First-principles data

The reaction O-Nb(OEt)4* + H2O → O-Nb(OH)(OEt)3* + EtOH (co-reactant's ligand exchange; following O-H* + Nb(OEt)5 → O-Nb(OEt)4* + EtOH; the grafted Nb is bonded to one O and one OH of the surface) on α-cristobalite SiO2(101) with 4.9 single silanols per nm² (1.63 nm² cell) was studied in transition-state theory on HSE06-D3(BJ)//r2SCAN+rVV10 with a ωB97M-V cluster correction (remark: r2SCAN+rVV10 missed its lab check on barriers; the products lie above the transition state), where its log10 of the rate of crossing the barrier in s⁻¹ (from the gas at 1 Torr, per free site, 400 °C) equals 5.0, its log10 of the rate constant of crossing the barrier in s⁻¹ (from the adsorbed state, 100 °C) equals 9.5, its log10 of the rate constant of crossing the barrier in s⁻¹ (from the adsorbed state, 200 °C) equals 10.1, its log10 of the rate constant of crossing the barrier in s⁻¹ (from the adsorbed state, 300 °C) equals 10.5 and its log10 of the rate constant of crossing the barrier in s⁻¹ (from the adsorbed state, 400 °C) equals 10.8.